{"formula": "NbSi2", "sg": "P6222", "case": "B migration by the interstitial mechanism, at the highest saddle for diffusion in three dimensions, B next to 1 Si and 1 Nb", "xc": "r²SCAN", "shortest B-Si distance [Å]": 1.83, "shortest B-Nb distance [Å]": 1.99, "distance of B from the nearest ideal Si site [Å]": 1.16, "length of B's hop [Å]": 3.27}